{"compound": "BeAg₂SnS₄", "space_group": "I4̄2m", "method": "r2SCAN0", "V/N [Å³ per atom]": 21}
{"compound": "CsVCl6", "space_group": "F-43m", "method": "HSE06", "calculated bandgap [eV]": 2.2}
{"compound": "USiS", "space_group": "P4/nmm", "system": "+1.6% biaxial strain in the (001) plane", "method": "r2SCAN", "remark": "doubtful", "elastic strain energy [meV atom⁻¹]": 7.116, "direction-averaged in-plane stress σ_ip (positive for tension) [GPa]": 3.562}
{"compound": "BaSrScFeO₆", "space_group": "F4̄3m", "method": "PBEsol", "net magnetization [Bohr magnetons per atom]": 0.3}
{"compound": "PbBrCl", "space_group": "Cmmm", "system": "on the lattice of CaBrCl", "method": "PET-MAD-S 1.6 (machine-learned potential)", "lowest zone-center optical phonon frequency (negative if imaginary) [cm-1]": -60.69}
{"compound": "CdHg₂Zn₂Te₅", "space_group": "R3m", "method": "PBEsol", "V/N [Å³ per atom]": 32}
{"compound": "SrNiRuGe₂", "space_group": "I4̄m2", "method": "HSE06", "calculated bandgap [eV]": 0.0}
{"compound": "V₃C", "space_group": "Cmcm", "method": "optB86b-vdW", "remark": "doubtful: it includes the strain energy of another functional's geometry", "formation energy from the elements [eV/atom]": -0.4}
{"compound": "UPd5Al2", "space_group": "I4/mmm", "system": "+2.25% biaxial strain in the (110) plane, other dimensions held", "method": "PBEsol+SOC", "calculated bandgap [eV]": 0.0}
{"compound": "CGeSi3", "space_group": "C2/m", "system": "at 4 GPa", "method": "MACE-MPA-0 (machine-learned potential)", "V/N [Å³ per atom]": 16}
{"compound": "Sc₄Ir₃", "space_group": "R3̄m", "method": "HSE06", "formation energy from the elements [eV/atom]": -1.1}
{"compound": "ZrNi₂Sb", "space_group": "Fm3̄m", "method": "SevenNet-0 (machine-learned potential)", "formation energy from the elements [eV/atom]": -0.4}